Q: What does DFT-r2SCAN give for F at the [1-10]-tilt Σ11 (113) symmetric grain boundary in fcc Ir (substitutional (Ir replaced), solute loading 8.16 atoms per nm²) (remark: the solute changed the boundary's structure)?
A: The shortest F-Ir contact is 2.10 angstrom, the F solute Bader net charge is -0.65 e and the Δδn (normal expansion, relative to clean GB) is -0.25 angstrom.

Task: estimate the DFT-r2SCAN result for F migration by the interstitial mechanism in IrO2 in P42/mnm (at the highest saddle for diffusion in three dimensions, F next to 2 Ir and 4 O, host O displaced off the lattice sites).
Answer: nearest F–Ir separation 1.88 angstrom, nearest F–O separation 2.04 angstrom, distance from F to the nearest ideal O lattice site (vacant) 0.99 angstrom and F hop length 1.85 angstrom